compound	space group	case	theory	remark	highest optical phonon frequency at Γ [cm-1]	lab value
trigonal Hf3PtSe8	P-3m1, #164	biaxial ε∥ = +0.8%, (0001) plane	HSE06+D3(BJ)	without LO-TO splitting	248	-
hexagonal Ti2S	P6_3/mmc, #194	keeping the Hf2S lattice	PET-OMAD-S (machine-learned potential)	without LO-TO splitting	250	-
tetragonal AlB3N4	P-4m2, #115	pressurized to 3 GPa	DFT-PBEsol	without LO-TO splitting	1169	-
Li2HfCl6	R-3	-2% uniaxial strain along [11-20]	r2SCAN+D3(BJ)	without LO-TO splitting	339	-
tetragonal MgSc3Co2	P4/mmm, #123	-	DFT (r2SCAN)	without LO-TO splitting	289	-
enargite-type Cu3PS4	-	-	DFT-PBEsol	without LO-TO splitting	491	highest zone-centre phonon 539 cm⁻¹ (298 K, A' mode, IR and Raman)
orthorhombic Al2NP	Pmn2_1, #31	pressurized to 3 GPa	DFT-PBEsol	without LO-TO splitting	637	-
tetragonal Ru6ZnSi	P4/mmm, #123	-	DFT (r2SCAN)	without LO-TO splitting	268	-